DFT results

formula  space group  system  theory  remark  result
cubic TaN (tantalum(III) nitride)  Fm-3m  Si randomly substituted for Ta, 6% of Ta sites, equivalent to 2.9 per 100 total lattice sites  r2SCAN on PBEsol geometries  the perfect host distorts too  rough proportion of the projected density of states (PDOS) at the Fermi energy due to tantalum 87 %; rough proportion of the projected density of states (PDOS) at the Fermi energy due to nitrogen 13 %; rough proportion of the projected density of states (PDOS) at the Fermi energy due to silicon 1 %
NiSi  Pnma  randomly placed Ge atoms on Si sites, 3.1 per 100 lattice sites, or 6% of the Si sites  r2SCAN on PBEsol geometries  -  rough proportion of the projected density of states (PDOS) at the Fermi energy due to nickel 80 %; rough proportion of the projected density of states (PDOS) at the Fermi energy due to silicon 18 %; rough proportion of the projected density of states (PDOS) at the Fermi energy due to germanium 2 %
cubic RhAl (rhodium aluminide)  Pm-3m  random distribution of interstitial carbon, 11.8 defects per 100 lattice sites  r2SCAN on PBEsol geometries  a cell changed shape, which a film might not allow; not fully relaxed  rough proportion of the projected density of states (PDOS) at the Fermi energy due to rhodium 88 %; rough proportion of the projected density of states (PDOS) at the Fermi energy due to aluminum 5 %; rough proportion of the projected density of states (PDOS) at the Fermi energy due to carbon 7 %
cubic NiAl (nickel monoaluminide)  Pm-3m  random distribution of interstitial nitrogen, 2.8 defects per 100 lattice sites  r2SCAN on PBEsol geometries  -  rough proportion of the projected density of states (PDOS) at the Fermi energy due to nickel 90 %; rough proportion of the projected density of states (PDOS) at the Fermi energy due to aluminum 8 %; rough proportion of the projected density of states (PDOS) at the Fermi energy due to nitrogen 1 %
W<sub>80</sub>O<sub>20</sub> as a non-crystalline solid  -  structure obtained by quenching the liquid  r2SCAN on PBEsol geometries  a learned potential made the glass  approximate relative weight of W states in the projected DOS at E<sub>F</sub> 96 %; approximate relative weight of O states in the projected DOS at E<sub>F</sub> 4 %
cubic TaC (tantalum(IV) carbide)  Fm-3m  Cl randomly substituted for C, 24% of C sites, equivalent to 12.0 per 100 total lattice sites  r2SCAN on PBEsol geometries  the lattice partly rebuilt itself on relaxing; a cell changed shape, which a film might not allow; not fully relaxed  rough proportion of the projected density of states (PDOS) at the Fermi energy due to tantalum 90 %; rough proportion of the projected density of states (PDOS) at the Fermi energy due to carbon 8 %; rough proportion of the projected density of states (PDOS) at the Fermi energy due to chlorine 3 %
cubic NiSi<sub>2</sub> (nickel disilicide)  Fm-3m  random distribution of interstitial hydrogen, 12.1 defects per 100 lattice sites  r2SCAN on PBEsol geometries  many defects may have changed form on relaxing; not fully relaxed  rough proportion of the projected density of states (PDOS) at the Fermi energy due to nickel 66 %; rough proportion of the projected density of states (PDOS) at the Fermi energy due to silicon 33 %; rough proportion of the projected density of states (PDOS) at the Fermi energy due to hydrogen 1 %
tetragonal Al<sub>3</sub>Ta (tantalum trialuminide)  I4/mmm  randomly located aluminum vacancy defects (V_Al), D0₂₂-type, defect concentration 8% on the aluminum sublattice, 6.2 per 100 sites overall  r2SCAN on PBEsol geometries  -  rough proportion of the projected density of states (PDOS) at the Fermi energy due to tantalum 91 %; rough proportion of the projected density of states (PDOS) at the Fermi energy due to aluminum 9 %
TiSi2  Cmcm  randomly placed Ti atoms on Si sites, 12.1 per 100 lattice sites, or 18% of the Si sites  r2SCAN on PBEsol geometries  a cell changed shape, which a film might not allow  rough proportion of the projected density of states (PDOS) at the Fermi energy due to titanium 92 %; rough proportion of the projected density of states (PDOS) at the Fermi energy due to silicon 8 %
cubic CoSi<sub>2</sub> (cobalt disilicide)  Fm-3m  random distribution of interstitial hydrogen, 2.9 defects per 100 lattice sites  r2SCAN on PBEsol geometries  -  rough proportion of the projected density of states (PDOS) at the Fermi energy due to cobalt 78 %; rough proportion of the projected density of states (PDOS) at the Fermi energy due to silicon 22 %; rough proportion of the projected density of states (PDOS) at the Fermi energy due to hydrogen 0.0 %
cubic Mo (molybdenum)  Im-3m  P randomly substituted for Mo, 12.0 defects per 100 lattice sites  r2SCAN on PBEsol geometries  -  rough proportion of the projected density of states (PDOS) at the Fermi energy due to molybdenum 98 %; rough proportion of the projected density of states (PDOS) at the Fermi energy due to phosphorus 2 %
Ir  Fm-3m  randomly placed P atoms on Ir sites, 12.0 per 100 lattice sites  r2SCAN on PBEsol geometries  many defects may have changed form on relaxing; not fully relaxed  rough proportion of the projected density of states (PDOS) at the Fermi energy due to iridium 99 %; rough proportion of the projected density of states (PDOS) at the Fermi energy due to phosphorus 1 %
cubic CoSi (cobalt monosilicide)  P2<sub>1</sub>3  Co randomly substituted for Si, 12% of Si sites or 6.2 defects per 100 total sites, initial magnetic moments parallel  DFT (PBEsol)  -  rough proportion of the projected density of states (PDOS) at the Fermi energy due to cobalt 97 %; rough proportion of the projected density of states (PDOS) at the Fermi energy due to silicon 3 %
cubic Al<sub>3</sub>Sc (scandium trialuminide)  Pm-3m  random distribution of interstitial carbon, 2.9 defects per 100 lattice sites  r2SCAN on PBEsol geometries  -  rough proportion of the projected density of states (PDOS) at the Fermi energy due to scandium 66 %; rough proportion of the projected density of states (PDOS) at the Fermi energy due to aluminum 32 %; rough proportion of the projected density of states (PDOS) at the Fermi energy due to carbon 2 %
tetragonal Al<sub>3</sub>Zr (zirconium trialuminide)  I4/mmm  random distribution of interstitial oxygen, D0_23 structure, 12.0 defects per 100 lattice sites  r2SCAN on PBEsol geometries  -  rough proportion of the projected density of states (PDOS) at the Fermi energy due to zirconium 71 %; rough proportion of the projected density of states (PDOS) at the Fermi energy due to aluminum 23 %; rough proportion of the projected density of states (PDOS) at the Fermi energy due to oxygen 6 %
cubic RuAl (ruthenium monoaluminide)  Pm-3m  Al randomly substituted for Ru, 6% of Ru sites, equivalent to 2.8 per 100 total lattice sites  r2SCAN on PBEsol geometries  -  rough proportion of the projected density of states (PDOS) at the Fermi energy due to ruthenium 100 %; rough proportion of the projected density of states (PDOS) at the Fermi energy due to aluminum 0.0 %